PBEsol ΔSCF on r2SCAN geometries predicts that the Bi–C complex (Bi$_{\mathrm{Si}}$–C$_{\mathrm{Si}}$) in c-Si (charge -1, atom: Bi with 3 Si at 2.65 to 2.66 Å and 1 C at 2.81 Å, part of the defect) (remark: such values missed their lab check, which had only other elements; one k-point can split like atoms by about 0.3 eV; the frozen core may make Bi's shifts too large) has a Bi 4f core-level binding energy shift relative to substitutional Bi on the Si site in charge state +1 of -1.17 eV.